formula; system; theory; remark; result; observed
α-cristobalite SiO2(101) with a single-silanol density of 4.9 nm⁻²; "reaction Ga-O-H* + InMe3 → Ga-O-InMe2* + CH4 (next cycle's ligand exchange; following O-H* + GaMe3 → O-GaMe2* + CH4 and then O-GaMe2* + H2O → O-GaMe(OH)* + CH4 and then O-GaMe(OH)* + H2O → O-Ga(OH)2* + CH4; the grafted Ga is bonded to one O and one OH of the surface), cell area 1.63 nm²"; r²SCAN+rVV10; "the reference surface relaxed to a lower form; the starting fragment isn't quite the equation's; charges from the smooth valence density"; "Bader partial charge q of the In reaction center in the transition state 1.34 e; Bader partial charge q of the C reaction center in the transition state -0.46 e"; -
CH3OH(ads) → CH3O(ads) + H(ads) on Ru(0001) with 2.9 nm⁻² of preadsorbed trimethylenemethane; 1.02 nm² cell, tmm: trimethylenemethane; RPBE//rev-vdW-DF2; -; "barrier height from the adsorbed reactant to the transition state 1.73 eV; E_TS − E(separately adsorbed products) 1.19 eV; apparent activation energy relative to the gas-phase reactant 1.78 eV"; -
fluorinated monoclinic HfO2(001), with 7.6 bridging F per nm²; "F atom (bonded to C; one of 3 alike) of intact adsorbed CF4, coverage 0.95 per nm²"; PBEsol ΔSCF on r²SCAN+rVV10 geometries; "not checked against measurements; one of several forms of this termination; the surface is metastable, as it has a lower form"; F 1s BE shift (reference: F attached to C in CF4 vapor) -0.33 eV; -
single strontium adatom on suspended monolayer HfS2 (1T polytype) without defects; at the top of the penetration barrier; r²SCAN+rVV10; -; "distance from the sheet's mid-plane 0.07 Å; electrons lost by Sr according to Bader charge analysis 1.34 e; Hirshfeld magnetic moment of Sr 0.00 μB; total magnetic moment 0.0 μB; shortest strontium–sulfur distance 2.76 Å; shortest strontium–hafnium distance 2.88 Å"; -
layered hexagonal (held flat) AlN with Zn on 8.33% of the cation sites and Zr on 8.33% of the cation sites; clamped to the wurtzite phase's (0001) plane at +3% biaxial strain, one quasi-random Al40Zn4Zr4N48 cell; r²SCAN+rVV10; not checked against measurements; "cell length a 3.260 Å; cell length c 4.380 Å"; -
Zn,W-codoped polar orthorhombic Hf0.5Zr0.5O2 (Pca2₁) with 3.12% Zn and 3.12% W on the cation sites; zero pressure, one Hf15Zr15ZnWO64 SQS; HSE06; -; "mean static dielectric constant at fixed strain 24.0; static dielectric tensor component ε_11 at fixed strain, with 1 along the long axis a 20.5; ε_22(0), electronic plus ionic, at fixed strain 25.9; static k value along the polar c axis at fixed strain 25.7"; -
Nb_5 on Si(111):CH3, one CH3 per outermost Si atom; most stable configuration found, no reaction with the surface; r²SCAN+rVV10; "this method missed its lab check; an atom lies within the surface; includes the cost of raising sunken adatoms to the surface; rests on an intact structure that is metastable against reacting with the surface"; binding energy per atom relative to isolated adatoms (positive = bound) 0.80 eV; -
non-crystalline In–Ga–Zn oxide with [In]:[Ga]:[Zn] = 1:3:2; "O atom (bonded to 1 Ga and 3 Zn; 3.06 Å from the defect) at an O vacancy holding one H (charge -1; as H on metal; the missing O was bonded to 2 Ga and 1 Zn; nearest metals Ga at 1.5 Å, Ga at 1.6 Å, Zn at 2.0 Å, Ga at 3.5 Å and Zn at 3.5 Å)"; LAK on r²SCAN geometries; "such values missed their lab check; a learned potential made the glass; metals trap two of the electrons, and in HSE06 such forms are almost never as stable as charge +1; the sign means little, as η is near 1"; ¹⁷O QCC (C_Q) 2.70 MHz; -
α-aluminum(III) oxide; F(O)–Cl(O), charge -1, spin 1/2, about C1 symmetry, nucleus: O with 4 Al at 1.83 to 2.14 Å, 3.34 Å from the atom with the most spin; HSE06; this charge is never the stable one; p-orbital spin population in the atom's PAW sphere 0.017 electrons; -
clean InAs(110) slab; "band of the C-H stretch of CH3 bonded to N (the higher in wavenumber of 2 such; 2 modes per cell) at the reacting site after the step SiMe3(NMe2) → SiMe3* + NMe2*, 1.6 nm² surface cell"; r²SCAN+rVV10; the product may have lower forms; "mean bond distance of the stretching bonds 1.103 Å; interatomic force constant along the bond axis, from the Cartesian Hessian 26.8 eV/Å²"; -
bare Cu(111) slab; "N atom (in NH2; bonded to 2 H, and to 2 Cu of the surface) of the adsorbed product of the step NH3 → NH2* + H* (NH3 dissociates at a bond to H), 1.14 nm⁻² coverage"; RPBE ΔSCF on r²SCAN+rVV10 geometries; "not checked against measurements; the product may have lower forms"; shift in N 1s core ionisation energy (binding energy plus adsorbate-free surface work function) relative to nitrogen attached to 3 H in NH3 gas -3.33 eV; -
β-carborundum; Cr(Si), total magnetic moment 1 μB for q = +1 and 2 μB for q = 0; HSE06; -; "(+/0) CTL above the VBM 0.13 eV; (+/0) CTL below the CBM 2.10 eV"; SiC (4H, P63mc): defect level below the conduction band 0.15 eV (for Cr, donor), defect level below the conduction band 0.18 eV (for Cr, donor)